With SCAN, we obtain for Pb$_5$Sn$_3$ (P-43m) a DOS near E$_F$ (about ±0.2 eV) of 0.165 states/eV per atom.
With rVV10, we obtain for W$_7$Ge (Pm-3) (in the V$_7$Ge lattice) a DOS near E$_F$ (about ±0.2 eV) of 0.518 states/eV per atom.
Calculations on MgAu$_2$Hf (P4/mmm) with DFT (r2SCAN) yield a DOS near E$_F$ (about ±0.2 eV) of 0.654 states/eV per atom, a mean Fermi speed of 5.304 10⁵ m/s, a ħω_p (directional average) of 6.180 eV, a free-carrier plasma energy in the ab plane of 6.345 eV, a c-axis Drude plasma frequency of 5.837 eV and a product of resistivity and electron mean free path, averaged over directions of 9.561 10⁻¹⁶ Ω m².
With DFT (LDA), we obtain for SnNb$_2$SSe$_5$ (P3m1) a DOS near E$_F$ (about ±0.2 eV) of 0.539 states/eV per atom.
Calculations on SrCa2LaNi (P4/mmm) with DFT (LDA) yield a DOS near E$_F$ (about ±0.2 eV) of 0.794 states/eV per atom.
With optB86b-vdW, we obtain for Ti3NbMoAl3 (P4mm) a DOS near E$_F$ (about ±0.2 eV) of 1.169 states/eV per atom.
Calculations on Cu$_2$NiBa (R-3m) with HSE12s+SOC yield a DOS near E$_F$ (about ±0.2 eV) of 0.392 states/eV per atom and a mean Fermi speed of 5.667 10⁵ m/s.
With DFT (PBEsol), we obtain for FeZr$_2$Ge (P2$_1$/m) a DOS near E$_F$ (about ±0.2 eV) of 0.735 states/eV per atom, a polycrystalline shear modulus in the Voigt-Reuss-Hill approximation of 53.06 GPa, a Young's modulus E in the Hill approximation of 141.7 GPa, a ν (Hill average) of 0.336, an isotropic aggregate V$_P$ of 5.365 km/s and a v$_t$ (polycrystal) of 2.669 km/s.
Calculations on BiMg$_4$ (P-3m1) with DFT (PBEsol) (remark: doubtful) yield a DOS near E$_F$ (about ±0.2 eV) of 0.469 states/eV per atom.
With rSCAN, we obtain for SrTiPt2In (I-4m2) a DOS near E$_F$ (about ±0.2 eV) of 0.976 states/eV per atom.
Calculations on CuGeTe (Pmn21) (on the lattice of PdGeTe) with WC yield a DOS near E$_F$ (about ±0.2 eV) of 0.493 states/eV per atom.
Calculations on GaPd$_2$La (R-3m) (in the LaNi$_2$Ga lattice) with DFT (r2SCAN) yield a DOS near E$_F$ (about ±0.2 eV) of 0.566 states/eV per atom and a mean Fermi speed of 5.172 10⁵ m/s.